Simulation summary

r²SCAN+U predicts that monoclinic K₃Ce(PO₄)₂ in P2₁/m, No. 11 has a shear modulus of 26.7 GPa, an E-modulus of 69.1 GPa, a Poisson's ratio of 0.30, a mass per unit volume of 3.66 g/cc, a B of 55.1 GPa and a universal elastic anisotropy (A_U) of 0.81.